Calculated properties

film of MoP(10-10) (P-6m2) on ScAlN2(010) (Pmc21) [wurtzite (10-10)] by r2SCAN+rVV10 => smallest cross-interface atomic separation 1.80 Å, interfacial dipole 4.08 eV
film of WSi2(110) (I4/mmm) on Sr3P2O8(0001) (R-3m) by r2SCAN+rVV10 => smallest cross-interface atomic separation 2.40 Å, interfacial dipole 2.41 eV
film of MoP(10-11) (P-6m2) on HfSiO4(100) (I41/amd) by r2SCAN+rVV10 => smallest cross-interface atomic separation 2.13 Å, interfacial dipole -0.110 eV
film of HoMg(110) (Pm-3m) on SrIn2O4(101) (Pnma) by r2SCAN+rVV10 => smallest cross-interface atomic separation 1.95 Å, interfacial dipole -0.365 eV
P21/m Ta2Se3(10-1) on P21/c HfO2(10-1) by r2SCAN+rVV10 => smallest cross-interface atomic separation 2.12 Å, interfacial dipole 0.173 eV
Im-3m Nb(110) on Ia-3 Sc2O3(110) by r2SCAN+rVV10 => smallest cross-interface atomic separation 2.06 Å, interfacial dipole 2.46 eV
film of Au(110) (Fm-3m) on MgB7(010) (Imma), lattice match 2 by r2SCAN+rVV10 => smallest cross-interface atomic separation 2.15 Å, interfacial dipole 1.02 eV
film of PdCoO2(0001) (R-3m) on ScTaO4(110) (P2/c) by r2SCAN+rVV10 => smallest cross-interface atomic separation 2.00 Å, interfacial dipole 0.158 eV
film of LaRh2(111) (Fd-3m) on GaGeTe(0001) (R-3m) by r2SCAN+rVV10 => smallest cross-interface atomic separation 2.51 Å, interfacial dipole -1.05 eV
film of Mg(10-10) (P63/mmc) on ScAlCO(01-12) (R-3m) by r2SCAN+rVV10 => smallest cross-interface atomic separation 2.11 Å, interfacial dipole 0.853 eV
P-3m1 Ti2O(10-10) on C2/c Lu2SiO5(20-1) by r2SCAN+rVV10 => smallest cross-interface atomic separation 2.05 Å, interfacial dipole 1.10 eV
film of Pd(100) (Fm-3m) on Ca4P2O(001) (I4/mmm) by r2SCAN+rVV10 => smallest cross-interface atomic separation 2.48 Å, interfacial dipole 2.47 eV
Pm-3n Nb3Te(111) on Pmn21 Cu2CdSiS4(010) by r2SCAN+rVV10 => smallest cross-interface atomic separation 2.38 Å, interfacial dipole -1.08 eV
film of ErMg(100) (Pm-3m) on Y3Al5O12(100) (Ia-3d) by r2SCAN+rVV10 => smallest cross-interface atomic separation 2.09 Å, interfacial dipole 0.465 eV
Fm-3m Ni(111) on P-3m1 Ag2BaS2(0001) by r2SCAN+rVV10 => smallest cross-interface atomic separation 2.63 Å, interfacial dipole 0.619 eV
film of Zr(0001) (P63/mmc) on SiS2(100) (Ibam) by r2SCAN+rVV10 => smallest cross-interface atomic separation 2.44 Å, interfacial dipole -0.774 eV
film of BaHBr(001) (P4/nmm) on Si(100) (Fd-3m), lattice match 2 by r2SCAN+rVV10 => smallest cross-interface atomic separation 2.67 Å, interfacial dipole -0.603 eV
film of TiN(100) (Fm-3m) on TaRuSb(100) (F-43m) by r2SCAN+rVV10 => smallest cross-interface atomic separation 1.97 Å, interfacial dipole -1.06 eV
film of Ni5Ge3(100) (C2) on Xe(110) (Fm-3m) by r2SCAN+rVV10 => smallest cross-interface atomic separation 3.38 Å, interfacial dipole 0.358 eV
P63/mmc Re(10-11) on Cm AlGa3N4(010) [wurtzite (11-20)] by r2SCAN+rVV10 => smallest cross-interface atomic separation 1.93 Å, interfacial dipole 0.783 eV
film of Mg(10-10) (P63/mmc) on GdAlO3(110) (Pnma) by r2SCAN+rVV10 => smallest cross-interface atomic separation 2.03 Å, interfacial dipole 0.929 eV
Pnma PbBi2S4(001) on F-43m GaAs(100), fit 2 by r2SCAN+rVV10 => smallest cross-interface atomic separation 2.33 Å, interfacial dipole -0.428 eV
film of Ag(111) (Fm-3m) on SrSb2O6(10-11) (P-31m) by r2SCAN+rVV10 => smallest cross-interface atomic separation 2.24 Å, interfacial dipole -0.880 eV
film of ZrN(100) (Fm-3m) on CdP2(010) (Pna21) by r2SCAN+rVV10 => smallest cross-interface atomic separation 2.67 Å, interfacial dipole -1.16 eV